{"formula": "Co2AlSi2(0001) (P-3m1)/titanium(0001) (P63/mmc) stack", "xc": "r2SCAN+rVV10", "work of separation [J/m²]": 4.33, "shortest distance across [Å]": 2.47, "contact potential [eV]": 0.406}
{"formula": "silver(111) (Fm-3m)/strontium tungstate (112) (I41/a) stack", "xc": "r2SCAN+rVV10", "remark": "this method failed a lab check: work of separation", "work of separation [J/m²]": 0.576}
{"formula": "double-layer TaTe4I", "xc": "r2SCAN+rVV10", "remark": "this method failed a lab check: work of separation", "work of separation [J/m²]": 0.281}
{"formula": "P63/mmc V2AlC(0001) on P63/mmc AuSn(0001)", "xc": "r2SCAN+rVV10", "work of separation [J/m²]": 3.14, "shortest distance across [Å]": 2.59, "contact potential [eV]": 0.470}
{"formula": "rhenium(0001) (P63/mmc)/copper(111) (Fm-3m) stack", "xc": "r2SCAN+rVV10", "work of separation [J/m²]": 3.97, "shortest distance across [Å]": 2.48, "contact potential [eV]": -0.0530}
{"formula": "cobalt aluminide (110) on top of ditungsten carbide (111)", "xc": "r2SCAN+rVV10", "work of separation [J/m²]": 3.48, "work of adhesion (at most twice the metal's surface energy) [J/m²]": 3.48, "contact angle [degrees]": 72.5, "spacing [Å]": 1.76}
{"formula": "TbHg(110) (Pm-3m)/Ge4As2Te7(0001) (R-3m) stack", "xc": "r2SCAN+rVV10", "remark": "this method failed a lab check: work of separation", "work of separation [J/m²]": 1.31}
{"formula": "Fm-3m NbN(100) on Cmcm ZrSi2(021)", "xc": "r2SCAN+rVV10", "work of separation [J/m²]": 1.75, "shortest distance across [Å]": 2.25, "contact potential [eV]": -1.67}
{"formula": "titanium nitride (100) (Fm-3m)/TiAlN2(110) (P4/mmm) [rock salt (100)] stack, fit 2", "xc": "r2SCAN+rVV10", "work of separation [J/m²]": 3.47, "shortest distance across [Å]": 1.98, "contact potential [eV]": 0.334}
{"formula": "iron platinum (001) (P4/mmm)/zinc selenide (110) (F-43m) stack", "xc": "r2SCAN+rVV10", "remark": "this method failed a lab check: work of separation", "work of separation [J/m²]": 1.95}
{"formula": "Fm-3m MnSe(100) on R-3m Ba2NF(10-14)", "xc": "r2SCAN+rVV10", "work of separation [J/m²]": 1.18, "shortest distance across [Å]": 2.01, "interface dipole [eV]": 3.32}
{"formula": "P42/mnm TaO2(100) on P21/c MoO2(100)", "xc": "r2SCAN+rVV10", "work of separation [J/m²]": 3.08, "shortest distance across [Å]": 1.94, "contact potential [eV]": 0.510}
{"formula": "yttrium monosilicide (010) (Cmcm)/YGe(010) (Cmcm) stack, fit 3", "xc": "r2SCAN+rVV10", "work of separation [J/m²]": 2.42, "shortest distance across [Å]": 2.94, "contact potential [eV]": -0.118}
{"formula": "indium phosphide (110) (F-43m)/dysprosium chloride (010) (Cmcm) stack", "xc": "r2SCAN+rVV10", "work of separation [J/m²]": 0.183, "shortest distance across [Å]": 3.45, "interface dipole [eV]": 0.198}
{"formula": "magnesium heptaboride (011) (Imma)/Ba2ZnN2(110) (I4/mmm) stack", "xc": "r2SCAN+rVV10", "work of separation [J/m²]": 2.31, "shortest distance across [Å]": 1.51, "interface dipole [eV]": 2.76}
{"formula": "zinc telluride (100) (F-43m)/magnesium selenide (100) (Fm-3m) stack", "xc": "r2SCAN+rVV10", "work of separation [J/m²]": 0.368, "shortest distance across [Å]": 2.58, "interface dipole [eV]": 0.760}